First-principles data

Formula; Case; Theory; Remark; Result
OH-terminated a-InGaZnO4 with 1.7 HCl/nm² adsorbed (rearranged structure); 1.16 nm² cell; r²SCAN+rVV10; "a rebuilt layer, which a real surface needn't reach; from a provisional projection; one patch of a glass that a learned potential made"; "mean ICOHP of the intact back bonds to Ga, Zn before the modification (surface O bonded to 1 H of the added atoms) -5.41 eV; mean ICOHP of the intact back bonds to Ga, Zn after the modification (surface O bonded to 1 H of the added atoms) -3.79 eV"
bare Mo(110) surface; "bis(cyclopentadienyl)dihydridomolybdenum adsorbed on a full inhibitor layer of acetic acid (bound by AcOH → C2H3O* + O* + ½ H2; 3.9 per nm²), less one molecule per cell,, 1.54 nm² cell"; optB88-vdW//r²SCAN+rVV10; not checked against measurements; E_ads of the molecule (negative = bound) -1.24 eV